First-principles data

hexagonal Hg-Cu compound HgCu5 (P-62m)
functional: PET-MAD-S 1.6 (machine-learned potential)
bulk modulus B: 117 GPa

Cd6Ni (R-3)
functional: HSE06
bulk modulus B: 67 GPa

LaSiTe3 (P-31m)
functional: MACE-MPA-0+D3(BJ) (machine-learned potential)
bulk modulus B: 19 GPa

orthorhombic Ru-Ir-Ag compound Ru2Ir3Ag3 (Pmm2)
functional: SevenNet-l3i5 (machine-learned potential)
bulk modulus B: 167 GPa